First-principles data

[r2SCAN] GaIr2LaP in P4/nmm, #129: mean Bader basin volume V_Bader of La = 19.1 Å^3, mean Bader basin volume V_Bader of Ir = 20.5 Å^3, mean Bader basin volume V_Bader of Ga = 13.9 Å^3, mean Bader basin volume V_Bader of P = 14.2 Å^3